Task: estimate the CCSD(T) with measured sublimation enthalpies result for the reaction Ru(CH2CHCHCH2)(PhEt)(g) + 16 O2(g) → Ru(s) + 12 CO2(g) + 8 H2O(g) (PhEt: ethylbenzene).
Answer: reaction enthalpy at 298 K -71.55 eV

Q: What does ωB97M-V with measured sublimation enthalpies give for the reaction Rh(cod)Cp(g) + 69/2 O3(g) → Rh(s) + 13 CO2(g) + 69/2 O2(g) + 17/2 H2O(g) (cod: 1,5-cyclooctadiene) (remark: this method missed its lab check)?
A: The reaction enthalpy at 298 K is -140.55 eV.

Q: What does ωB97M(2) with measured sublimation enthalpies give for the reaction MoO2(acac)2(g) + CH3CH2OH(g) → Mo(s) + 5 CH2CHOH(g) + 2 CO(g) (acac: acetylacetonate) (remark: the same calculation in ωB97M-V missed its lab check)?
A: The reaction enthalpy at 298 K is 6.88 eV.

Q: What does CCSD(T) with measured sublimation enthalpies and rev-vdW-DF2's formation energy of the solid give for the reaction Ti(CH3)2Cp2(g) + 2 SiH2Cl2(g) → TiSi2(s) + 12/5 CpH(g) + 4/5 H2(g) + 4 HCl(g)?
A: The reaction enthalpy at 298 K is 3.83 eV.

Q: What does CCSD(T) with measured sublimation enthalpies give for the reaction Ir(CH2CHCHCH2)Cp(g) + 7/2 H2(g) → Ir(s) + 9/2 C2H4(g)?
A: The reaction enthalpy at 298 K is -0.22 eV.

Task: estimate the ωB97M-V with measured sublimation enthalpies and rev-vdW-DF2's formation energy of the solid result for the reaction Co(CO)3(NO)(g) + 2 SiH4(g) → CoSi2(s) + 3 CO(g) + 4 H2(g) + NO(g) (remark: this method missed its lab check).
Answer: reaction enthalpy at 298 K -1.21 eV

Task: estimate the ωB97M-V with measured sublimation enthalpies and rev-vdW-DF2's formation energy of the solid result for the deposition of one formula unit of solid Ir<sub>4</sub>Si<sub>5</sub> from the gaseous precursors 4 IrCl(CO)<sub>3</sub> + 14 SiH<sub>3</sub>Cl with 9 SiCl<sub>2</sub> + 12 CO + 21 H<sub>2</sub> as gaseous by-products (remark: this method missed its lab check).
Answer: reaction enthalpy at 298 K 6.99 eV

Task: estimate the ωB97M-V with measured sublimation enthalpies and rev-vdW-DF2's formation energy of the solid result for the reaction 2 Ru(C6H6)(chd)(g) + 3 SiH2I2(g) → Ru2Si3(s) + 4 C6H6(g) + 5 H2(g) + 3 I2(g) (chd: 1,3-cyclohexadiene) (remark: this method missed its lab check).
Answer: reaction enthalpy at 298 K -1.95 eV